r2SCAN predicts that a neutral potassium antisite on the rubidium site in tetragonal H4KMgRb (I4mm, No. 107) (vs. pure elements, 63 atoms/cell) has a formation energy of -0.08 eV.

HSE06 predicts that the neutral Ga vacancy (VGa) in Ca3Pd2Ga3Ge (P31m, trigonal) (27-atom simulation cell, with respect to the elemental phases) (remark: doubtful: it includes the strain energy of another functional's geometry) has a formation energy of 1.06 eV.

PBEsol gives the neutral C interstitial (C(i)) in SrMg2In9 (P4/mmm, tetragonal) (24-atom simulation cell, with respect to the elemental phases) a formation energy of 2.38 eV.

AM05 predicts that the neutral Zn vacancy (VZn) (site 1 of 2) in MgZn6O7 (R3, rhombohedral) (28-atom simulation cell, with respect to the elemental phases) (remark: doubtful: it includes the strain energy of another functional's geometry) has a formation energy of 5.54 eV.

r2SCAN gives the neutral O vacancy (VO) (6-fold site) in Ba2PbRuO6 (I4/m, tetragonal) (30-atom simulation cell, with respect to the elemental phases) a formation energy of 2.04 eV.

HSE06 predicts that a neutral Cu-on-Ge antisite defect (CuGe) in CaYCu2Ge2 (P-3m1, trigonal) (24-atom simulation cell, with respect to the elemental phases) (remark: doubtful: it includes the strain energy of another functional's geometry) has a formation energy of 1.46 eV.

optB88-vdW gives a neutral Ag-on-Cu antisite defect (Ag(Cu)) in AgCu2VSe4 (P-42m, tetragonal) (32-atom simulation cell, with respect to the elemental phases) (remark: doubtful: it includes the strain energy of another functional's geometry) a formation energy of 0.66 eV.

PBEsol predicts that a neutral B-on-Co antisite in Sc2Co6B (Fm-3m) (36-atom cell, from the pure elements) has a formation energy of -0.50 eV.